Calculated properties

When polar orthorhombic (Pca21) ZrO2 with Al on 9.38% of the cation sites and V on 9.38% of the cation sites (stress-free, one quasi-random Zr26Al3V3O64 cell, single domain, axis 1 the long one and 3 along the polarization as counted from fluorite) is calculated with r²SCAN (remark: not checked against measurements; the polar phase is strongly distorted; uncertain, as one strain is very soft), the piezoelectric charge constant d31 is -59.9 pm/V, the piezoelectric charge constant d32 is 6.5 pm/V, the piezoelectric charge constant d15 is -129.5 pm/V and the piezoelectric charge constant d24 is 28.5 pm/V.